interstitial O in amorphous In-Ga-Zn oxide (In:Ga:Zn = 3:1:2), at a site where it rests at charge 0 as a peroxide ion, with O bonded to Zn at 1.99 Å, In at 2.29 Å, In at 2.36 Å, and O bonded to In at 2.15 Å, In at 2.48 Å by DD-PBE0 (remark: a learned potential made the glass; not checked against measurements, and a related check on crystals missed; one site in one model) -> (0/2-) defect level below the bottom of the conduction band 1.20 eV, (0/2-) defect level above the top of the valence band 1.80 eV
F on O's site in amorphous In-Ga-Zn oxide (In:Ga:Zn = 2:1:2), mean over sites by DD-PBE0 (remark: a learned potential made the glass; not checked against measurements; some sites trap no further electrons; some of its traps are shallow in r2SCAN, and may ionise in a larger cell) -> (1+/1-) defect level below the bottom of the conduction band -0.65 eV
H interstitial in amorphous In-Si-O (In:Si = 14:1), number of atoms: 152, sample index: 3 by HSE06 (relaxed in HSE06) (remark: a learned potential made the glass; not checked against measurements; the RPA puts such levels lower in energy; the trap may ionise in a larger cell) -> CTL (+1/-1) depth from the CBM, most stable site at each charge -0.86 eV
H_i defect in amorphous In-Ga-Sn oxide, cation ratio In:Ga:Sn = 4:1:1, mean of the values at the individual sites by DFT-HSE06 (remark: a learned potential made the glass; not checked against measurements; the RPA puts such levels lower in energy; some of its traps are shallow in r2SCAN, and may ionise in a larger cell) -> (1+/1-) defect level below the bottom of the conduction band -1.06 eV, thermodynamic transition level ε(+1/-1) measured downwards from the CBM, after any downhill hop in each charge state -1.05 eV
interstitial H in amorphous In-Sn-Zn oxide (In:Sn:Zn = 1:1:1), 150-atom sample no. 5 by DFT-HSE06 (remark: a learned potential made the glass; not checked against measurements; the RPA puts such levels lower in energy) -> E_CBM − ε(+1/-1) for the lowest-energy site at each q (hydride only at q = -1) -1.05 eV, CTL (+1/-1) depth from the CBM, most stable site at each charge -0.65 eV
O-site F in amorphous Ga-Zn mixed oxide ([Ga]:[Zn] = 5:1), O site originally coordinated by three Ga atoms at 1.86, 1.86 and 1.95 Å by DD-PBE0 (remark: a learned potential made the glass; not checked against measurements; one site in one model; one of its charges may have a lower form) -> (1+/1-) defect level below the bottom of the conduction band 0.80 eV
H-occupied O vacancy in amorphous In-Sn oxide with In:Sn = 1:1, mean of the values at the individual sites by DFT-HSE06 (remark: a learned potential made the glass; not checked against measurements; the RPA puts such levels lower in energy; some of its traps are shallow in r2SCAN, and may ionise in a larger cell; leaves out sites that trap nothing; at some sites another trap is over 1 eV lower) -> (1+/1-) defect level below the bottom of the conduction band -0.85 eV, thermodynamic transition level ε(+1/-1) measured downwards from the CBM, after any downhill hop in each charge state -1.24 eV
interstitial H in amorphous In-Ge oxide (In:Ge = 5:1), 155-atom sample no. 4 by DFT-HSE06 (remark: a learned potential made the glass; not checked against measurements; the RPA puts such levels lower in energy; the trap may ionise in a larger cell) -> CTL (+1/-1) depth from the CBM, most stable site at each charge -0.63 eV
Cl on N's site beside Cl on N's site in free-standing monolayer h-BN by dielectric-dependent range-separated hybrid r²SCAN (remark: the same atoms are lower as another defect; the conduction band edge is a weakly bound state; an unsure charge correction; such values missed their lab check) -> (2+/1+) defect level below the bottom of the conduction band 6.91 eV
an interstitial O2 molecule in amorphous In-Ga-Zn oxide (In:Ga:Zn = 5:1:3), at a site beside a void where it rests at charge 0 as a triplet O2 molecule, with O bonded to Zn at 2.18 Å, Zn at 2.28 Å, and O bonded to In at 2.60 Å by HSE06 (relaxed in HSE06) (remark: a learned potential made the glass; not checked against measurements, and a related check on crystals missed; one site in one model) -> (1-/2-) defect level below the bottom of the conduction band 0.31 eV
H interstitial in amorphous Sn-Zn-O (Sn:Zn = 1:2), mean of the values at the individual sites by DD-PBE0 (remark: a learned potential made the glass; not checked against measurements; some of its traps are shallow in r2SCAN, and may ionise in a larger cell) -> (1+/1-) defect level below the bottom of the conduction band -0.17 eV, thermodynamic transition level ε(+1/-1) measured downwards from the CBM, after any downhill hop in each charge state -0.20 eV, charge transition level ε(+1/-1) below the CBM with the -1 state restricted to the hydride -0.50 eV
F_O defect in amorphous InGaZnO4, 3-fold O site, pre-defect distances 1.84/1.88 Å to Ga and 2.03 Å to Zn by HISS (remark: a learned potential made the glass; not checked against measurements; one site in one model; one of its charges may have a lower form; includes a lasting rearrangement of the glass) -> (1+/1-) defect level below the bottom of the conduction band -1.08 eV
interstitial H in amorphous In-Mg-Zn oxide (In:Mg:Zn = 3:1:2), mean over sites by DFT-r2SCAN (remark: a learned potential made the glass; not checked against measurements; the RPA puts such levels lower in energy) -> charge transition level ε(+1/-1) below the CBM with the -1 state restricted to the hydride -1.15 eV
an O vacancy in amorphous In-Ga oxide (In:Ga = 1:5), mean over 16 sites with 3 Ga around the O site by DFT-HSE06 (remark: a learned potential made the glass; not checked against measurements; the RPA puts such levels lower in energy) -> thermodynamic transition level ε(+2/0) measured downwards from the CBM, after any downhill hop in each charge state -0.08 eV, +2/0 thermodynamic charge-state transition level below the conduction band minimum, one site for both charges 0.23 eV
H-occupied O vacancy in amorphous In-Si oxide with In:Si = 5:1, mean of the values at the individual sites by HSE06 (relaxed in HSE06) (remark: a learned potential made the glass; not checked against measurements; the RPA puts such levels lower in energy; some of its traps are shallow in r2SCAN, and may ionise in a larger cell; leaves out sites that trap nothing; at some sites another trap is over 1 eV lower) -> (1+/1-) defect level below the bottom of the conduction band -0.92 eV, thermodynamic transition level ε(+1/-1) measured downwards from the CBM, after any downhill hop in each charge state -1.10 eV
O-site Cl dopant in amorphous InGaZnO (In/Ga/Zn = 2/2/1), O site originally coordinated by Ga (1.93 Å), two In (2.09 and 2.15 Å) and Zn (2.15 Å) by DFT-r2SCAN (remark: a learned potential made the glass; not checked against measurements; one site in one model; one of its charges may have a lower form; in a larger cell the conduction band may take its electrons; includes a lasting rearrangement of the glass) -> (1+/1-) defect level below the bottom of the conduction band -0.69 eV
amorphous SnO2 containing an H_i defect, mean over samples by HSE06 (relaxed in HSE06) (remark: a learned potential made the glass; not checked against measurements; the RPA puts such levels lower in energy) -> E_CBM − ε(+1/-1) for the lowest-energy site at each q (hydride only at q = -1) -1.23 eV
α-quartz silica (#154), Nb_Si by DD-RSH-CAM (remark: less sure for a partly filled d or f shell; a charge may not be stable; the carriers may be the host's own; the host's gap may be too wide; this method missed its lab check) -> (2-/3-) defect level below the bottom of the conduction band 0.22 eV
interstitial O in amorphous In-Ga-Zn oxide (In:Ga:Zn = 1:2:1), at a site where it rests at charge 0 as a peroxide ion, with O bonded to Ga at 1.87 Å, Zn at 2.22 Å, and O bonded to Zn at 1.96 Å, In at 2.15 Å by HISS (remark: a learned potential made the glass; not checked against measurements, and a related check on crystals missed; a single hole may be bound too weakly; one site in one model; includes a lasting rearrangement of the glass) -> (0/1-) defect level below the bottom of the conduction band 1.32 eV, (1-/2-) defect level below the bottom of the conduction band 1.91 eV, (0/1-) defect level above the top of the valence band 2.45 eV, (1-/2-) defect level above the top of the valence band 1.86 eV
an O vacancy in amorphous In2O3 (in cells of 150 atoms), mean over 6 sites with 3 In around the O site by DFT-HSE06 (remark: a learned potential made the glass; not checked against measurements; the RPA puts such levels lower in energy; leaves out sites that trap nothing; some of its traps are shallow in r2SCAN, and may ionise in a larger cell) -> thermodynamic transition level ε(+2/0) measured downwards from the CBM, after any downhill hop in each charge state -1.09 eV
V_O in a-In-Nb-O (In:Nb = 5:1), mean of the values at the individual sites by HSE06 (relaxed in HSE06) (remark: a learned potential made the glass; not checked against measurements; the RPA puts such levels lower in energy; single trapped electrons weren't searched, and may be lower in hybrids; at some sites another trap is over 1 eV lower) -> +2/0 thermodynamic charge-state transition level below the conduction band minimum, one site for both charges -0.11 eV
O_i defect in amorphous In-Ga-Zn oxide, cation ratio In:Ga:Zn = 10:1:1, where at net charge 0 the defect is a peroxide dumbbell, its two O ends bound to In at 2.17/2.21 Å and 2.16/2.24 Å respectively by DFT-r2SCAN (remark: a learned potential made the glass; not checked against measurements, and a related check on crystals missed; a single hole may be bound too weakly; one site in one model; includes a lasting rearrangement of the glass) -> (0/1-) defect level below the bottom of the conduction band -0.25 eV, (0/1-) defect level above the top of the valence band 1.29 eV
V_O in a-In-Zn-O (In:Zn = 1:5), mean of the values at the individual sites by DD-PBE0 (remark: a learned potential made the glass; not checked against measurements; some of its traps are shallow in r2SCAN, and may ionise in a larger cell) -> (2+/0) defect level below the bottom of the conduction band -0.11 eV, thermodynamic transition level ε(+2/0) measured downwards from the CBM, after any downhill hop in each charge state -0.19 eV
O-site F in amorphous Ga-Zn mixed oxide ([Ga]:[Zn] = 1:1), O site originally coordinated by three Ga atoms at 1.85, 1.86 and 1.87 Å by HSE06 (relaxed in HSE06) (remark: a learned potential made the glass; not checked against measurements; one site in one model; the ion has left its site, so it's more like an interstitial near a neutral vacancy; includes a lasting rearrangement of the glass) -> (1+/1-) defect level below the bottom of the conduction band -0.19 eV